DFT results

Q: What does EAM (force field) give for CoPt2Cu2 [R3m] (+1.5% uniaxial strain along [11-20])?
A: The E(ε) − E(0) is 1.122 meV/atom and the tension-positive uniaxial stress is 1.887 GPa.

Task: estimate the DFT (r2SCAN) result for a 2D slab of ReS4V.
Answer: electron affinity 4.61 eV

Q: What does DFT (r2SCAN) give for CsF9Mn2Rb2 [P63/mmc, hexagonal]?
A: The magnetic moment per atom is 0.57 μB per atom.

Q: What does PET-OMat-S (machine-learned potential) give for AgF6MnRb2 [Fm-3m, cubic] (uniaxial strain ∥ [111]: -1.6%)?
A: The E(ε) − E(0) is 0.561 meV/atom and the tension-positive uniaxial stress is -0.678 GPa.